First-principles data

Q: What does r²SCAN+SOC give for Co2HfSi2 [I4/mmm]?
A: The theoretical E_gap is 0.00 eV.